* SiTeSe (#14): r2SCAN+rVV10 computed minimum direct band gap 1.77 eV
* Cu12Mo3O36S5 (#6): r2SCAN+U computed minimum direct band gap 1.45 eV
* MnSrGeO5 (#194): r2SCAN+U computed minimum direct band gap 2.38 eV
* AlGaMgO4 (#91): r2SCAN computed minimum direct band gap 4.50 eV